We ran DFT-r2SCAN on CoZrSc2 (Cmcm, No. 63) and found that its reflectance at 450 nm is 51 %, its reflectance at 550 nm is 54 %, its reflectance at 633 nm is 52 % and its reflectance at 650 nm is 52 %.

We ran DFT-r2SCAN on LaIr2GeAs (P4/nmm) and found that its reflectance at 450 nm is 45 %, its reflectance at 550 nm is 42 %, its reflectance at 633 nm is 45 % and its reflectance at 650 nm is 45 %.

When GaCu4Pt (P-3m1, No. 164) is calculated with DFT-r2SCAN, the reflectance at 450 nm is 49 %, the reflectance at 550 nm is 59 %, the reflectance at 633 nm is 70 % and the reflectance at 650 nm is 72 %.

When Ca2YS3 (Immm) is calculated with DFT-r2SCAN, the reflectance at 450 nm is 9 %, the reflectance at 550 nm is 3 %, the reflectance at 633 nm is 6 % and the reflectance at 650 nm is 12 %.

When IrRhTi (P6_3/mmc, No. 194) is calculated with DFT-r2SCAN, the reflectance at 450 nm is 61 %, the reflectance at 550 nm is 60 %, the reflectance at 633 nm is 59 % and the reflectance at 650 nm is 59 %.

When Sn2GaIn2Mg (Ibam, No. 72) is calculated with DFT-r2SCAN, the reflectance at 450 nm is 77 %, the reflectance at 550 nm is 77 %, the reflectance at 633 nm is 77 % and the reflectance at 650 nm is 78 %.

When Au2La (P6/mmm, No. 191) is calculated with DFT-r2SCAN, the reflectance at 450 nm is 48 %, the reflectance at 550 nm is 47 %, the reflectance at 633 nm is 64 % and the reflectance at 650 nm is 68 %.

We ran DFT-r2SCAN on InTcPa (C2/m, No. 12) and found that its reflectance at 450 nm is 50 %, its reflectance at 550 nm is 51 %, its reflectance at 633 nm is 53 % and its reflectance at 650 nm is 53 %.

When Al7Zn2 (P-31m, No. 162) is calculated with DFT-r2SCAN, the reflectance at 450 nm is 89 %, the reflectance at 550 nm is 87 %, the reflectance at 633 nm is 85 % and the reflectance at 650 nm is 85 %.

When InV8Nb3 (P3m1, No. 156) is calculated with DFT-r2SCAN, the reflectance at 450 nm is 58 %, the reflectance at 550 nm is 59 %, the reflectance at 633 nm is 60 % and the reflectance at 650 nm is 60 %.

When AuPd2RhMg4 (R-3m, No. 166) is calculated with DFT-r2SCAN, the reflectance at 450 nm is 54 %, the reflectance at 550 nm is 63 %, the reflectance at 633 nm is 67 % and the reflectance at 650 nm is 68 %.

When CoLaSiN (P4/nmm, No. 129) is calculated with DFT-r2SCAN, the reflectance at 450 nm is 36 %, the reflectance at 550 nm is 34 %, the reflectance at 633 nm is 34 % and the reflectance at 650 nm is 34 %.

We ran DFT-r2SCAN on Ga4LaSr2 (Immm, No. 71) and found that its reflectance at 450 nm is 45 %, its reflectance at 550 nm is 49 %, its reflectance at 633 nm is 46 % and its reflectance at 650 nm is 46 %.

We ran DFT-r2SCAN on AuAg5Ca6 (Cmmm, No. 65) and found that its reflectance at 450 nm is 51 %, its reflectance at 550 nm is 65 %, its reflectance at 633 nm is 65 % and its reflectance at 650 nm is 63 %.

We ran DFT-r2SCAN on FeCoRh4Ga2 (P4/mmm) and found that its reflectance at 450 nm is 54 %, its reflectance at 550 nm is 53 %, its reflectance at 633 nm is 53 % and its reflectance at 650 nm is 54 %.

When GaZn5Rh6 (Cmmm, No. 65) is calculated with DFT-r2SCAN, the reflectance at 450 nm is 50 %, the reflectance at 550 nm is 48 %, the reflectance at 633 nm is 45 % and the reflectance at 650 nm is 45 %.

We ran DFT-r2SCAN on Al2AuHf6 (P-62m, No. 189) and found that its reflectance at 450 nm is 55 %, its reflectance at 550 nm is 55 %, its reflectance at 633 nm is 52 % and its reflectance at 650 nm is 52 %.

When GaCu3S4 (I-42m, No. 121) is calculated with DFT-r2SCAN, the reflectance at 450 nm is 8 %, the reflectance at 550 nm is 5 %, the reflectance at 633 nm is 16 % and the reflectance at 650 nm is 30 %.

When Co3Ni3Te8 (R-3m, No. 166) is calculated with DFT-r2SCAN, the reflectance at 450 nm is 51 %, the reflectance at 550 nm is 51 %, the reflectance at 633 nm is 53 % and the reflectance at 650 nm is 53 %.

We ran DFT-r2SCAN on AlIr2NbSr (I-4m2, No. 119) and found that its reflectance at 450 nm is 45 %, its reflectance at 550 nm is 47 %, its reflectance at 633 nm is 49 % and its reflectance at 650 nm is 47 %.

When Ag2Mg7Sr3 (R-3m, No. 166) is calculated with DFT-r2SCAN, the reflectance at 450 nm is 64 %, the reflectance at 550 nm is 69 %, the reflectance at 633 nm is 78 % and the reflectance at 650 nm is 80 %.

We ran r2SCAN+rVV10 on BiSr2Te (Cmcm, No. 63) and found that its reflectance at 450 nm is 33 %, its reflectance at 550 nm is 30 %, its reflectance at 633 nm is 31 % and its reflectance at 650 nm is 32 %.

We ran DFT-r2SCAN on Al3MgBa (I-4m2, No. 119) and found that its reflectance at 450 nm is 60 %, its reflectance at 550 nm is 56 %, its reflectance at 633 nm is 55 % and its reflectance at 650 nm is 55 %.

We ran DFT-r2SCAN on Zn4MnHf5 (P4/mmm, No. 123) and found that its reflectance at 450 nm is 51 %, its reflectance at 550 nm is 55 %, its reflectance at 633 nm is 55 % and its reflectance at 650 nm is 55 %.